First-principles data

With r2SCAN, we obtain for Sr2Zn4In3Al (P-4m2) a spectral position of the reflectivity minimum of 480 nm and a dip reflectivity R_dip of 52 %.

Calculations on FrTlF3 (Fm-3m) with r2SCAN yield an energy separation between the two highest valence bands of 1.81 eV.

Calculations on NdBe13 (Fm-3c) with r2SCAN yield a bulk modulus of 111 GPa.

Calculations on Pd6InAs (P4/mmm) with r2SCAN yield an unscreened plasma frequency of 2.56 eV, a r.m.s. Fermi speed of 3.81 ×10⁵ m/s, a product of electrical resistivity ρ and carrier mean free path λ of 35.0 ×10⁻¹⁶ Ω m², a min. plasma freq. of 2.51 eV, an ω_p,max of 2.59 eV and a ρλ product along the best axis of 34.1 ×10⁻¹⁶ Ω m².